First-principles data

At the PET-OMAD-S (machine-learned potential) level, BeCd2ZnTe4 in R3m, No. 160 shows a frequency of the lowest Γ-point optical mode (negative values denote imaginary frequencies) of 25.61 cm^-1, a lattice thermal conductivity (κ_xx + κ_yy + κ_zz)/3 at room temperature of 3.836 W/mK, a κ_lat ⊥ c at room temperature of 4.567 W/mK, a κ_ph ∥ c at room temperature of 2.374 W/mK and a lattice thermal conductivity (κ_xx + κ_yy + κ_zz)/3 at room temperature with one isotope per element of 3.933 W/mK.
According to PET-OMat-S (machine-learned potential), 6H-carborundum in P63mc, No. 186 has a frequency of the lowest Γ-point optical mode (negative values denote imaginary frequencies) of 140.3 cm^-1.
According to HSE, Ti4AsSiN2 in P-6m2 has a frequency of the lowest Γ-point optical mode (negative values denote imaginary frequencies) of 136.1 cm^-1.
According to DFT-LDA, AgCl3 in R-3m, No. 166 (remark: doubtful: it relaxed to a cell whose proportions differ from the given one's by over 8%) has a frequency of the lowest Γ-point optical mode (negative values denote imaginary frequencies) of 80.98 cm^-1.
According to GGA-PBEsol, CdAlPSe in R3m, No. 160 has a frequency of the lowest Γ-point optical mode (negative values denote imaginary frequencies) of 59.20 cm^-1, a one-third of the trace of the high-frequency dielectric tensor of 8.026 and an isotropically averaged refractive index n(λ → ∞) of 2.833.
According to HISS, MgLuCu2 in Fm-3m has a frequency of the lowest Γ-point optical mode (negative values denote imaginary frequencies) of 84.08 cm^-1.
According to r²SCAN, InGaAl2O6 in R-3, No. 148 has a frequency of the lowest Γ-point optical mode (negative values denote imaginary frequencies) of 124.4 cm^-1, a lattice thermal conductivity (κ_xx + κ_yy + κ_zz)/3 at room temperature of 9.354 W/mK, a κ_lat ⊥ c at room temperature of 10.29 W/mK, a κ_ph ∥ c at room temperature of 7.488 W/mK and a lattice thermal conductivity (κ_xx + κ_yy + κ_zz)/3 at room temperature with one isotope per element of 9.372 W/mK.
According to GFN1-xTB (tight binding), In4AlN5 in Imm2, No. 44 (ε_[010] = -1.2%, uniaxial) has a frequency of the lowest Γ-point optical mode (negative values denote imaginary frequencies) of 60.22 cm^-1.